InAlO$_{3}$ (indium aluminum oxide) [#155]
functional: SevenNet-l3i5 (machine-learned potential)
elastic stiffness constant C$_{44}$: 77.78 GPa
maximum zone-centre vibrational frequency of the computational cell: 671.8 1/cm
Hill-averaged Poisson ratio: 0.307
isotropic aggregate V$_{P}$: 7.212 km/s
polycrystalline shear wave velocity: 3.804 km/s
Debye temperature Θ$_{D}$ from the average sound velocity: 571.1 K

Be$_{3}$La$_{2}$As$_{4}$ (beryllium lanthanum arsenide) [#187]
functional: MACE-MPA-0 (machine-learned potential)
elastic stiffness constant C$_{44}$: 22.95 GPa

In$_{2}$Ga$_{2}$AlP$_{5}$ (indium gallium aluminum phosphide) [#160]
functional: PET-OMat-S (machine-learned potential)
elastic stiffness constant C$_{44}$: 34.39 GPa
Hill-averaged Poisson ratio: 0.263
empirically estimated Vickers hardness: 5.819 GPa
isotropic aggregate V$_{P}$: 5.492 km/s
polycrystalline shear wave velocity: 3.115 km/s
Debye temperature Θ$_{D}$ from the average sound velocity: 362.4 K

AuInSn$_{2}$ intermetallic [#187]
functional: PET-MAD-S 1.6 (machine-learned potential)
elastic stiffness constant C$_{44}$: 8.36 GPa
Hill-averaged Poisson ratio: 0.401

TiTaW$_{2}$ intermetallic [#164]
functional: SevenNet-0 (machine-learned potential)
elastic stiffness constant C$_{44}$: 36.48 GPa
Hill-averaged Poisson ratio: 0.416

RbAlGeO$_{4}$ [#173]
functional: GGA-PBE
elastic stiffness constant C$_{44}$: 24.96 GPa
Hill-averaged Poisson ratio: 0.269
isotropic aggregate V$_{P}$: 5.261 km/s
polycrystalline shear wave velocity: 2.958 km/s
Debye temperature Θ$_{D}$ from the average sound velocity: 383.8 K

InGa2Sb3 [I-4m2]
functional: PET-MAD-S 1.6 (machine-learned potential)
elastic stiffness constant C$_{44}$: 33.53 GPa
Hill-averaged Poisson ratio: 0.264
empirically estimated Vickers hardness: 3.843 GPa
isotropic aggregate V$_{P}$: 3.781 km/s
polycrystalline shear wave velocity: 2.142 km/s
Debye temperature Θ$_{D}$ from the average sound velocity: 225.9 K

Cd$_{4}$MgZnSe$_{2}$Te$_{4}$ [#156]
functional: PET-OMAD-S (machine-learned potential)
elastic stiffness constant C$_{44}$: 12.96 GPa
maximum zone-centre vibrational frequency of the computational cell: 283.6 1/cm
mixing enthalpy with respect to P3m1 Cd$_{2}$ZnSeTe$_{2}$ and P3m1 Cd$_{2}$MgSeTe$_{2}$: -19.78 meV per atom

MgHg$_{3}$S$_{4}$ (magnesium mercury sulfide) [#156]
functional: MACE-MPA-0 (machine-learned potential)
elastic stiffness constant C$_{44}$: 12.05 GPa
maximum zone-centre vibrational frequency of the computational cell: 308.1 1/cm
Hill-averaged Poisson ratio: 0.364
isotropic aggregate V$_{P}$: 3.364 km/s
polycrystalline shear wave velocity: 1.554 km/s
Debye temperature Θ$_{D}$ from the average sound velocity: 175.8 K

ScAlO$_{3}$ (scandium aluminate) [#161]
functional: SevenNet-l3i5+D3(BJ) (machine-learned potential)
elastic stiffness constant C$_{44}$: 100.7 GPa
maximum zone-centre vibrational frequency of the computational cell: 703.0 1/cm
Hill-averaged Poisson ratio: 0.282
isotropic aggregate V$_{P}$: 8.965 km/s
polycrystalline shear wave velocity: 4.940 km/s
Debye temperature Θ$_{D}$ from the average sound velocity: 765.1 K
observed: ScAlO3 (perovskite, Pnma): longitudinal speed of sound 10.08 km/s (isotropic aggregate value), transverse speed of sound 5.72 km/s (isotropic aggregate)

Mg2HfTiO6 [P4/mmm]
functional: GGA-PBEsol
elastic stiffness constant C$_{44}$: 59.28 GPa
maximum zone-centre vibrational frequency of the computational cell: 910.7 1/cm
Hill-averaged Poisson ratio: 0.302
isotropic aggregate V$_{P}$: 7.651 km/s
polycrystalline shear wave velocity: 4.074 km/s
Debye temperature Θ$_{D}$ from the average sound velocity: 590.7 K

Ga$_{2}$TeSe [#187]
functional: r²SCAN+D3(BJ)
elastic stiffness constant C$_{44}$: 9.42 GPa
Hill-averaged Poisson ratio: 0.232